First-principles data

Crystal & Case & Theory & Remark & Forward activation barrier from the adsorbed reactant [eV] \\
\hline
the reaction Ru(cod)(CO)3* → Ru(cyclo[CCH2CH2CHCHCH2CH2CH])(CO)3* + H* on Ru(0001) precovered with 7.5 CO per nm² & 1.59 nm² cell, cod: 1,5-cyclooctadiene & rev-vdW-DF2 & this method missed its lab check on clean surfaces' barriers; a ligand is bound by another atom than usual & 0.53 \\
the reaction Ir(hfac)(CO)* → Ir(hfac)* + CO* on Ir(100) & hfac: hexafluoroacetylacetonate & rev-vdW-DF2 & this method missed its lab check; a bond is so stretched that an adsorbate may be little more than its pieces; the barrier may be far too high, as the path may not begin at the reactant's lowest pose & 0.42 \\